Calculated properties

- monoclinic HfO2, Pb(Hf), charge -1, spin 1/2, about C1 symmetry, nucleus: O with 2 Hf at 1.99 to 2.08 Å and 1 Pb at 2.16 Å, 2.16 Å from the atom with the most spin: HSE (remark: this charge is never the stable one) ¹⁷O principal hyperfine coupling constant (smallest in magnitude) -45.2 MHz, ¹⁷O HFC principal value Aii (second largest in magnitude) -45.5 MHz, principal component of A(¹⁷O) with the largest absolute value -94.4 MHz, core spin-polarisation contribution to A_iso(¹⁷O) 13.2 MHz
- α-Al2O3, nearest-neighbor Ge(Al)–C(O) pair, charge +1, spin 1, about C1 symmetry, nucleus: O with 4 Al at 1.86 to 2.00 Å, 2.68 Å from the atom with the most spin: HSE ¹⁷O principal hyperfine coupling constant (smallest in magnitude) -8.26 MHz, ¹⁷O HFC principal value Aii (second largest in magnitude) -8.29 MHz, principal component of A(¹⁷O) with the largest absolute value -19.6 MHz, core spin-polarisation contribution to A_iso(¹⁷O) 2.71 MHz